1. a single Rh adatom on Mo(211): r2SCAN+rVV10 (remark: the program warned about an electronic state; the slab's magnetism may be an artefact) shortest interatomic distance to Mo at the equilibrium adsorption site (lowest in energy) 2.48 angstrom, had at the global-minimum site (zero at the clean surface's outermost atom) 1.13 angstrom, Bader charge q in the most favorable site -0.76 e, absolute Hirshfeld spin moment of the adatom at its most stable site 0.02 Bohr magnetons